| compound | symmetry | system | theory | remark | result |
|---|---|---|---|---|---|
| Hf3Ti2Sb3 | P63/mcm | Nb substituting for Ti, 12.5% Nb | rMS-RPBEl | - | mean density of states in a window of roughly ±0.4 eV centred on E_F 0.796 states/eV per atom |
| Ta3Nb4Co6 | R-3m | (10-11) surface, 8.4 Å film | GGA-PBEsol | - | surface energy 3.16 J/m2 |
| CaMgGe | P4/nmm | Sb-for-Ge substitution (SbGe), 1 in 8 | HSE | doubtful: a missing or small moment may come from starting with too little spin, or none | net spin magnetisation per cell 0.000 Bohr magnetons; max. atomic spin moment m_s 0.000 Bohr magnetons |
| (11-20) Ga3AlP3Sb surface | R3m | 9.9 Å film | DFT-LDA | - | VBM depth below vacuum 5.11 eV |
| (110) NbRh2Al surface | P4/mmm | 6.1 Å film | GGA-PBEsol | - | surface energy 2.54 J/m2 |
| Ga3AlAs2Sb2 | P1 | Ge-for-Ga substitution (GeGa) (site 2 of 3), 1 in 12 | MACE-MPA-0 (machine-learned potential) | - | substitution energy E_sub 0.79 eV |
| Nb2Sn2Te3S3Se2 | Cm | - | HSE | doubtful: it includes the strain energy of another functional's geometry | formation enthalpy -0.50 eV atom⁻¹ |
| (11-20) MgSc2Pd4Sn surface | R-3m | 4.6 Å film | GGA-PBEsol | doubtful | mean density of states in a window of roughly ±0.2 eV centred on E_F 0.567 states/eV per atom |